HCl* to Cl* + H* step over Si-terminated NbSi2(10-12) pre-covered by SiCl at 3.9 per nm², 1.53 nm² cell; rev-vdW-DF2; length of the breaking Cl-H bond in the transition state 1.56 Å; abs(ν_imag) at the TS, rigid slab 723 cm-1; net Bader charge of the adsorbate at the transition state -0.31 e; zero-point energy contribution to the forward activation barrier -0.10 eV